Simulation summary

wurtzite CdSe [No. 186], O_Se, growth conditions chosen to minimise the dopant's formation energy, chemical potentials of -2.63 eV (O) and -1.45 eV (Se) referenced to the elements | r²SCAN+rVV10 with HSE06 band edges (remark: not checked against measurements) | defect formation energy ΔHD,q (q = 0, EF = EV): 0.79 eV | energy of defect formation with the Fermi level at the gap centre: 0.79 eV
2H-MoSe2 [No. 194], Sn_Mo, growth conditions chosen to minimise the dopant's formation energy, chemical potentials of -0.58 eV (Sn) and -1.52 eV (Mo) referenced to the elements | r²SCAN+rVV10 with HSE06 band edges (remark: not converged with the cell's size; the defect may not keep this charge in a larger cell; not checked against measurements) | defect formation energy ΔHD,q (q = +2, EF = EV): 3.40 eV
triclinic ordered Hf0.5Zr0.5O2 [No. 2], Ge_Hf, ordered alloy, under the most favorable growth conditions for the defect, Δμ_Ge = -3.38 eV and Δμ_Hf = -9.21 eV relative to the elemental phases | r²SCAN with HSE06 band edges (remark: not checked against measurements) | defect formation energy ΔHD,q (q = +2, EF = EV): -0.09 eV | defect formation energy ΔHD,q (q = 0, EF = EV): 1.37 eV | defect formation energy ΔHD,q (q = -1, EF = EV): 5.32 eV | defect formation energy ΔHD,q (q = -2, EF = EV): 8.82 eV | energy of defect formation with the Fermi level at the gap centre: 1.37 eV
beta-Si3N4 [P63/m], Sc on Si's site, in the growth that favours it most, with chemical potentials relative to the elements of -3.33 eV for Sc and -1.6 eV for Si | r²SCAN with HSE06 band edges + a polaron self-interaction correction (remark: not converged with the cell's size; not checked against measurements) | defect formation energy ΔHD,q (q = 0, EF = EV): 3.72 eV
zinc blende SiC, Cu_i, at the chemical-potential limit giving the lowest formation energy, Δμ(Cu) = 0 eV (elemental reference) | r²SCAN with HSE06 band edges + a hydrogenic model with r²SCAN's band mass (remark: a lower state may be missing; not checked against measurements) | defect formation energy ΔHD,q (q = 0, EF = EV): 5.30 eV
ferroelectric orthorhombic ZrO2, Li_Zr, growth conditions chosen to minimise the dopant's formation energy, chemical potentials of -2.74 eV (Li) and -8.99 eV (Zr) referenced to the elements | r²SCAN with HSE06 band edges (remark: not checked against measurements) | defect formation energy ΔHD,q (q = +1, EF = EV): 3.55 eV | defect formation energy ΔHD,q (q = 0, EF = EV): 4.51 eV | defect formation energy ΔHD,q (q = -1, EF = EV): 5.63 eV | defect formation energy ΔHD,q (q = -2, EF = EV): 7.49 eV | defect formation energy ΔHD,q (q = -3, EF = EV): 8.84 eV | energy of defect formation with the Fermi level at the gap centre: 0.59 eV
zinc blende Ge0.5Si0.5, K_i, at the chemical-potential limit giving the lowest formation energy, Δμ(K) = -0.58 eV (elemental reference) | r²SCAN with HSE06 band edges (remark: a lower state may be missing; not checked against measurements) | defect formation energy ΔHD,q (q = +1, EF = EV): 3.87 eV | energy of defect formation with the Fermi level at the gap centre: 4.42 eV
B3 AlAs, Gd_Al, growth conditions chosen to minimise the dopant's formation energy, chemical potentials of -2.36 eV (Gd) and 0 eV (Al) referenced to the elements | r²SCAN with HSE06 band edges (remark: the guest's 4f shell is frozen; not checked against measurements) | defect formation energy ΔHD,q (q = 0, EF = EV): 2.19 eV | energy of defect formation with the Fermi level at the gap centre: 2.19 eV
tetragonal BaTiO3 [No. 99], Al_Ba, growth conditions chosen to minimise the dopant's formation energy, chemical potentials of -1.6 eV (Al) and -2.29 eV (Ba) referenced to the elements | r²SCAN with HSE06 band edges (remark: the perfect host is probably unstable at 0 K; not checked against measurements) | defect formation energy ΔHD,q (q = +1, EF = EV): -0.84 eV | energy of defect formation with the Fermi level at the gap centre: 0.82 eV
cubic Y2O3 [Ia-3], interstitial Ru, in the growth that favours it most, with chemical potentials relative to the elements of 0 eV for Ru | r²SCAN with HSE06 band edges (remark: a lower state may be missing; an unsure finite-size correction; not checked against measurements) | defect formation energy ΔHD,q (q = +5, EF = EV): -4.76 eV | defect formation energy ΔHD,q (q = +4, EF = EV): -4.54 eV | defect formation energy ΔHD,q (q = +3, EF = EV): -3.92 eV
anatase TiO2 [No. 141], Pt_Ti, chemical potentials referenced to the elemental phases | hybrid DFT (HSE06) (remark: not converged with the cell's size; a hybrid suits this metal reservoir poorly; not checked against measurements) | defect formation energy ΔHD,q (q = +4, EF = EV): 5.72 eV
CaF2 [Fm-3m], interstitial Zn, in the growth that favours it most, with chemical potentials relative to the elements of 0 eV for Zn | r²SCAN with HSE06 band edges (remark: a lower state may be missing; not checked against measurements) | defect formation energy ΔHD,q (q = +2, EF = EV): -7.25 eV | defect formation energy ΔHD,q (q = +1, EF = EV): -1.24 eV | defect formation energy ΔHD,q (q = 0, EF = EV): 4.67 eV | defect formation energy ΔHD,q (q = -1, EF = EV): 13.50 eV | defect formation energy ΔHD,q (q = -2, EF = EV): 22.01 eV | energy of defect formation with the Fermi level at the gap centre: 2.19 eV